{"compound": "C15H11Cl2N3O2S", "space_group": "P-1", "method": "r2SCAN+rVV10", "ΔE(VB1–VB2) [eV]": 0.27}
{"compound": "Sr4Rh3C5", "space_group": "C2/m", "method": "r2SCAN meta-GGA", "Im ε_inter at ħω = 0.5 eV": 23, "Im ε_inter at ħω = 0.75 eV": 19, "Im ε_inter at ħω = 1 eV": 10, "Im ε_inter at ħω = 1.25 eV": 8.6, "Im ε_inter at ħω = 1.5 eV": 7.7, "Im ε_inter at ħω = 2 eV": 7.9}
{"compound": "Mg7Zr2", "space_group": "P-31m", "method": "r2SCAN meta-GGA", "cell volume per atom [Å^3/atom]": 22.8}
{"compound": "HfPd9Zn2", "space_group": "P4/mmm", "method": "r2SCAN meta-GGA", "remark": "metallic, and in good metals electrons carry most of the heat", "Pugh ratio (K/G)": 3.37, "longitudinal elastic wave velocity (v_l) [km/s]": 4.55, "shear sound velocity [km/s]": 2.10, "mean sound velocity v_m [km/s]": 2.36, "Debye temperature θ_D [K]": 285, "minimum lattice thermal conductivity [W m⁻¹ K⁻¹]": 0.80}
{"compound": "Ba16Re6O37", "space_group": "C2/m", "method": "r2SCAN meta-GGA", "average partial charge on barium by Bader partitioning [e]": 1.61, "average partial charge on rhenium by Bader partitioning [e]": 3.10, "average partial charge on oxygen by Bader partitioning [e]": -1.20}
{"compound": "Sc2Zn3Al3", "space_group": "Amm2", "method": "r2SCAN meta-GGA", "Sc-3d N(E_F) per eV per Sc atom": 0.71, "Zn-3d N(E_F) per eV per Zn atom": 0.014, "Al-3p N(E_F) per eV per Al atom": 0.28}
{"compound": "CaPb3I8", "space_group": "R-3m", "method": "r2SCAN+rVV10", "average partial charge on calcium by Bader partitioning [e]": 1.53, "average partial charge on lead by Bader partitioning [e]": 0.99, "average partial charge on iodine by Bader partitioning [e]": -0.56}
{"compound": "C8H13NO3S", "space_group": "P21", "method": "r2SCAN+rVV10", "effective electron mass m*_e (∥ [10−1]) [m_0]": 0.92, "b-axis electron effective mass [m_0]": 1.6, "electron effective mass m_e* at 14° to [101] [m_0]": 1.7}
{"compound": "Ir2TaIn", "space_group": "P4/mmm", "method": "r2SCAN meta-GGA", "cell volume per atom [Å^3/atom]": 16.4}
{"compound": "Ag8ZnGa6", "space_group": "R-3", "method": "r2SCAN meta-GGA", "Im ε_inter at ħω = 3 eV": 10, "Im ε_inter at ħω = 5 eV": 3.8}
{"compound": "Li4Tb3BiSe8", "space_group": "R-3m", "method": "r2SCAN meta-GGA", "electron effective mass in the ab plane [m_0]": 0.54, "electron effective mass along the c axis [m_0]": 0.68}
{"compound": "PtVS2", "space_group": "P63/mmc", "method": "r2SCAN meta-GGA", "average interband dielectric loss factor ε″ over the 800–2500 nm band": 15}
{"compound": "Ti5Ga2Sn", "space_group": "I4/mcm", "method": "r2SCAN meta-GGA", "EFG V_zz (Ga) [×10²¹ V/m²]": -3.40, "gallium electric field gradient (EFG) asymmetry parameter": 0.92, "unsigned quadrupole coupling constant (QCC) of Ga [MHz]": 14.1, "highest nuclear quadrupole resonance frequency of gallium [MHz]": 7.97, "EFG V_zz (Sn) [×10²¹ V/m²]": 2.82, "tin electric field gradient (EFG) asymmetry parameter": 0.00}
{"compound": "CaRhIrGa2", "space_group": "P4/nmm", "method": "r2SCAN meta-GGA", "Im ε_inter at ħω = 3 eV": 10, "Im ε_inter at ħω = 5 eV": 4.5}
{"compound": "MgHf2Al3", "space_group": "P63/mmc", "method": "r2SCAN meta-GGA", "ΔH_f [eV per atom]": -0.35}
{"compound": "TaAl14", "space_group": "P42/mnm", "method": "r2SCAN meta-GGA", "Im ε_inter at ħω = 0.5 eV": 214, "Im ε_inter at ħω = 0.75 eV": 128, "Im ε_inter at ħω = 1 eV": 103, "Im ε_inter at ħω = 1.25 eV": 78, "Im ε_inter at ħω = 1.5 eV": 58, "Im ε_inter at ħω = 2 eV": 41}
{"compound": "HfPt3Al", "space_group": "C2/m", "method": "r2SCAN meta-GGA", "nearest-neighbour Pt–Al distance [angstrom]": 2.59, "nearest-neighbour Hf–Pt distance [angstrom]": 2.64}
{"compound": "La2Pt3Sn5", "space_group": "Cmc21", "method": "r2SCAN meta-GGA", "average partial charge on lanthanum by Bader partitioning [e]": 1.50, "average partial charge on platinum by Bader partitioning [e]": -1.43, "average partial charge on tin by Bader partitioning [e]": 0.26}
{"compound": "Sr4Mg3Ga2", "space_group": "C2/m", "method": "r2SCAN meta-GGA", "nearest-neighbour Mg–Ga distance [angstrom]": 2.88, "nearest-neighbour Sr–Ga distance [angstrom]": 3.30}
{"compound": "HfZrZn", "space_group": "I4mm", "method": "r2SCAN meta-GGA", "ε′(633 nm)": 5.9, "imaginary part of the relative permittivity at 633 nm": 27}
{"compound": "C10H8FeN4O2", "space_group": "P-1", "method": "r2SCAN+rVV10", "electron effective mass for density of states calculations [m_0]": 7.5, "effective density of states in the conduction band at 300 K [cm^-3]": 5.1e+20, "energy separation to the next conduction band [eV]": 0.01, "m_h* [m_0]": 40, "valence-band density-of-states effective mass [m_0]": 18, "valence band effective density of states N_v at 300 K [cm^-3]": 1.9e+21}
{"compound": "Ca4Pd3Au", "space_group": "P4/mmm", "method": "r2SCAN meta-GGA", "450 nm reflectance [%]": 54, "550 nm reflectance [%]": 66, "633 nm reflectance [%]": 74, "650 nm reflectance [%]": 75}
{"compound": "Hf3Cu2Zn3", "space_group": "P-62m", "method": "r2SCAN meta-GGA", "ε′(633 nm)": -6.4, "imaginary part of the relative permittivity at 633 nm": 25}
{"compound": "Ba4PoSe3", "space_group": "Pmmm", "method": "r2SCAN shifted to the HSE06 gap + SOC", "calculated blueshift of the absorption onset from the bandgap [eV]": 0.25, "optical absorption edge at 10 μm⁻¹ (direct transitions only) [eV]": 3.04, "optical absorption coefficient for vertical transitions at a wavelength of 589 nm [per μm]": 1.2, "ideal solar cell efficiency η (thickness L = 0.5 μm, direct absorption) [%]": 19.7}